compound, space group, system, method, remark, result
tetragonal SrTiO3, I4/mcm, "Co on Ti's site, charge +1, spin 1, about C1 symmetry", r2SCAN on HSE06 geometries, "a lower, rearranged state exists; some of the distortion may be the host's own", net spin on all the Co atoms 1.40 electrons; net spin on all the O atoms 0.61 electrons; net spin on all the Sr atoms 0.01 electrons; net spin on all the Ti atoms -0.02 electrons
germanium-I, -, "Co interstitial, measured lattice parameter, q = +1, total spin 1, roughly tetrahedral (Td)", r2SCAN on HSE06 geometries, -, net spin on all the Co atoms 1.79 electrons; net spin on all the Ge atoms 0.21 electrons
hafnium orthosilicate, "I4_1/amd, #141", "Co incorporated on the Hf sublattice, net charge 0, electron spin 5/2, roughly Cs local symmetry", HSE06, -, net spin on all the Co atoms 3.25 electrons; net spin on all the Hf atoms -0.01 electrons; net spin on all the O atoms 1.75 electrons; net spin on all the Si atoms 0.01 electrons